{"formula": "amorphous InGaZnO₄ quenched at 3 K/ps", "case": "Zn atom (bonded to 4 O; 3.47 Å from the defect) at interstitial H (charge +1; as a hydroxyl; nearest metals In at 2.5 Å, In at 2.7 Å, In at 2.7 Å, Zn at 2.7 Å and Ga at 2.7 Å)", "xc": "HSE06 on r2SCAN geometries", "remark": "such values missed their lab check; a learned potential made the glass", "⁶⁷Zn quadrupolar coupling constant C_Q [MHz]": 25.7}
{"formula": "amorphous indium gallium zinc oxide with an atomic ratio of In:Ga:Zn = 3:1:2", "case": "Zn atom (bonded to 4 O at 1.88 to 2.10 Å), quenched structure 6, no defects", "xc": "r2SCAN", "remark": "such values missed their lab check; a learned potential made the glass", "⁶⁷Zn quadrupolar coupling constant C_Q [MHz]": -21.0, "EFG asymmetry parameter η": 0.62}